DFT results

r2SCAN+SOC predicts that Ta$_{3}$Ge$_{2}$ (space group #127) has a cell volume per atom of 16 Å^3/atom.
PBEsol gives Zr$_{3}$HfTi$_{2}$Pd$_{6}$ (space group #65) a cell volume per atom of 17 Å^3/atom.
r2SCAN gives Ga$_{3}$Al$_{2}$B$_{3}$P$_{8}$ (space group #16) a cell volume per atom of 17 Å^3/atom.
PBEsol predicts that Ni$_{2}$Au$_{3}$CuSn$_{6}$ (space group #162) has a cell volume per atom of 20 Å^3/atom.
HSE06 gives Ca4NiS6 (space group R-3c) a cell volume per atom of 21 Å^3/atom.
PET-OMat-S (machine-learned potential) predicts that Hf$_{2}$RuAu$_{6}$ (space group #12) has a cell volume per atom of 18 Å^3/atom.
PET-OMAD-S (machine-learned potential) predicts that KNaC$_{2}$ (space group #62) has a cell volume per atom of 19 Å^3/atom.
r2SCAN predicts that Y2AlCo3 (space group R-3m) has a cell volume per atom of 16 Å^3/atom.